Computed values

crystal  symmetry  theory  result
YPTe  Pnma  DFT-r2SCAN  density 5.50 g/cm³; energy above competing phases 67 meV/atom; cohesive energy 4.56 eV/atom
ScB  R-3m  DFT-r2SCAN  density 3.36 g/cm³; energy above competing phases 25 meV/atom; cohesive energy 5.76 eV/atom; states at Fermi level 0.50 per eV per atom
NaCuO  I4/mmm  r2SCAN+rVV10  density 3.88 g/cm³; energy above competing phases -37 meV/atom; cohesive energy 3.81 eV/atom
Ti2Nb8Cu  I4/mmm  DFT-r2SCAN  density 7.90 g/cm³; energy above competing phases 22 meV/atom; cohesive energy 5.87 eV/atom; states at Fermi level 1.26 per eV per atom
Tb6MgO6Cl8  P-4m2  r2SCAN+rVV10  density 5.93 g/cm³; energy above competing phases 30 meV/atom
In2(BF4)F  C2/m  DFT-r2SCAN  density 4.23 g/cm³; cohesive energy 4.42 eV/atom
NaGaSn  P-6m2  DFT-r2SCAN  density 5.04 g/cm³; cohesive energy 2.63 eV/atom; states at Fermi level 0.05 per eV per atom
LiP2  C2/m  DFT-r2SCAN  density 1.92 g/cm³; cohesive energy 3.18 eV/atom